Formula  Method  Remark  Defect segregation energy with respect to bulk WSi₂ (negative = bound) [eV]
diffusion of the pair of substitutional Cu and a vacancy on Si sites along the (211) twin boundary in C11b WSi2  PBEsol  not checked against measurements  -1.33